[GAM] Sr2Au4ZnGe3 (P-4m2, No. 115): average DOS within approximately ±0.4 eV of the Fermi level = 0.411 states/eV per atom
[PBEsol] ScFe5Ga7 (Cm, No. 8), neutral vacancy on the Fe sublattice (VFe) (next to 4 Fe and 6 Ga), 26-atom simulation cell: average DOS within approximately ±0.4 eV of the Fermi level = 0.618 states/eV per atom, DOS spin polarization near E_F = -21.49 %, total spin magnetic moment of the cell = 14.16 Bohr magnetons, maximum spin magnetic moment on a single atom = 2.134 Bohr magnetons
[r2SCAN] dicalcium cuprate (Immm, No. 71), Sr dopant on a Ca site (SrCa), site fraction 1/10: average DOS within approximately ±0.4 eV of the Fermi level = 0.126 states/eV per atom
[HISS] Ni3InSnSe2 (R-3m, No. 166), neutral Se self-interstitial (Se_i), 28-atom simulation cell: average DOS within approximately ±0.4 eV of the Fermi level = 0.264 states/eV per atom
[HSE06] V3Al (P4/mmm, No. 123), Ta dopant on a vanadium site (Ta_V) (9-fold site), dopant: Ta, 16.7%: average DOS within approximately ±0.4 eV of the Fermi level = 0.514 states/eV per atom
[r2SCAN] MgY3Ag4 (P4/mmm, No. 123), neutral vacancy on the Mg sublattice (VMg), 32-atom simulation cell: average DOS within approximately ±0.4 eV of the Fermi level = 0.697 states/eV per atom
[PBEsol] Ba4Ag3Ga (Pmm2, No. 25), neutral vacancy on the Ba sublattice (VBa) (next to 3 Ag and 4 Ga), 32-atom simulation cell: average DOS within approximately ±0.4 eV of the Fermi level = 0.781 states/eV per atom
[HSE06] Ni3CuAl2 (P4/mmm, No. 123) (remark: doubtful: the average over energy may be far from the value at the Fermi level itself, and can even change the other way): average DOS within approximately ±0.4 eV of the Fermi level = 0.307 states/eV per atom
[HSE06] HfTi2C (Cmmm, No. 65), neutral vacancy on the Ti sublattice (VTi), 36-atom simulation cell: average DOS within approximately ±0.4 eV of the Fermi level = 0.582 states/eV per atom
[r2SCAN] Hf4Ti3CN6 (R3m, No. 160), Sn dopant on a Ti site (SnTi) (site 1 of 3), dopant: Sn, 8.33%: average DOS within approximately ±0.4 eV of the Fermi level = 0.329 states/eV per atom
[r2SCAN+SOC] Ba2Ag3In4Ga (P-4m2, No. 115): average DOS within approximately ±0.4 eV of the Fermi level = 0.518 states/eV per atom
[WC] CaZnIn5 (P4/mmm, No. 123): average DOS within approximately ±0.4 eV of the Fermi level = 0.422 states/eV per atom
[r2SCAN+D3(BJ)] CuAl4 (I4/mmm, No. 139), Ge dopant on an Al site (GeAl) (next to 8 Al and 4 Cu), dopant: Ge, 5%: average DOS within approximately ±0.4 eV of the Fermi level = 0.309 states/eV per atom
[r2SCAN] Sr2Pt4Ga3Sb (P-4m2), neutral Pt vacancy (site 1 of 3), 30-atom cell: average DOS within approximately ±0.4 eV of the Fermi level = 0.371 states/eV per atom
[r2SCAN] Co3GaC (Pm-3m, No. 221): average DOS within approximately ±0.4 eV of the Fermi level = 0.724 states/eV per atom
[r2SCAN] TiAuZnGa (P-1, No. 2): average DOS within approximately ±0.4 eV of the Fermi level = 0.548 states/eV per atom, Hill-averaged shear modulus G_H = 59.75 GPa, VRH Young's modulus = 155.8 GPa, ν_H = 0.304, polycrystalline P-wave velocity = 4.582 km/s, v_t (polycrystal) = 2.433 km/s
[PBEsol] Sc4Pd2AgGa (R-3m, No. 166): average DOS within approximately ±0.4 eV of the Fermi level = 0.760 states/eV per atom
[LDA] Fe4Al3B2 (P4/mmm, No. 123), Zn dopant on an Al site (ZnAl) (next to 2 Al, 4 B and 8 Fe), site fraction 1/12: average DOS within approximately ±0.4 eV of the Fermi level = 0.663 states/eV per atom
[HSE06] Ti3RuPd4 (P4/mmm, No. 123), Pt dopant on a Pd site (PtPd) (next to 8 Pd, 1 Ru and 5 Ti), site fraction 1/16: average DOS within approximately ±0.4 eV of the Fermi level = 0.339 states/eV per atom
[PBEsol] LaRhNiAl2 (Cmme, No. 67), Ir dopant on a Rh site (IrRh), site fraction 1/6: average DOS within approximately ±0.4 eV of the Fermi level = 0.653 states/eV per atom
[PBEsol] YVO3 (Pnma, No. 62), Se dopant on an O site (Se_O) (5-fold site), site fraction 1/24: average DOS within approximately ±0.4 eV of the Fermi level = 0.462 states/eV per atom, DOS spin polarization near E_F = 96.57 %, total spin magnetic moment of the cell = 16 Bohr magnetons, maximum spin magnetic moment on a single atom = 1.579 Bohr magnetons
[rev-vdW-DF2] LaRhGa6 (P4/mmm, No. 123), neutral vacancy on the Rh sublattice (VRh), 32-atom simulation cell: average DOS within approximately ±0.4 eV of the Fermi level = 0.336 states/eV per atom
[r2SCAN+rVV10] Fe9O10 (P-1), neutral Fe interstitial, 38-atom cell (remark: not the ground state): average DOS within approximately ±0.4 eV of the Fermi level = 0.350 states/eV per atom, DOS spin polarization near E_F = -99.96 %, total spin magnetic moment of the cell = 78 Bohr magnetons, maximum spin magnetic moment on a single atom = 3.665 Bohr magnetons
[HSE06] Rh3Cu5 (R-3m, No. 166), neutral vacancy on the Rh sublattice (VRh), 32-atom simulation cell: average DOS within approximately ±0.4 eV of the Fermi level = 0.559 states/eV per atom
[r2SCAN] Y5Rh2Pd (Fmmm, No. 69), neutral Rh self-interstitial (Rh_i), 32-atom simulation cell: average DOS within approximately ±0.4 eV of the Fermi level = 0.745 states/eV per atom
[r2SCAN] GdTiO3 (Pnma): average DOS within approximately ±0.4 eV of the Fermi level = 0.388 states/eV per atom, DOS spin polarization near E_F = 28.48 %, maximum spin magnetic moment on a single atom = 6.792 Bohr magnetons
[PBEsol] Pd5AuIn2 (I4/mmm, No. 139) (remark: doubtful): average DOS within approximately ±0.4 eV of the Fermi level = 0.531 states/eV per atom
[BLYP] iron dinitride (Pnnm, No. 58): average DOS within approximately ±0.4 eV of the Fermi level = 0.916 states/eV per atom
[HSE06] Ba2AlTe4 (P21/m), neutral Al vacancy, 28-atom cell (remark: doubtful): average DOS within approximately ±0.4 eV of the Fermi level = 0.524 states/eV per atom
[PBEsol] TaNb3W2C3 (P3m1): average DOS within approximately ±0.4 eV of the Fermi level = 0.389 states/eV per atom
[r2SCAN+SOC] infinite-layer SrCuO2 (P4/mmm), Y substituting for Sr, 1 in 8: average DOS within approximately ±0.4 eV of the Fermi level = 0.168 states/eV per atom
[v2-sregTM] CrPd14Ga (P4/mmm, No. 123), neutral vacancy on the Pd sublattice (VPd) (site 2 of 5), 32-atom simulation cell: average DOS within approximately ±0.4 eV of the Fermi level = 1.255 states/eV per atom, DOS spin polarization near E_F = 15.00 %, maximum spin magnetic moment on a single atom = 3.139 Bohr magnetons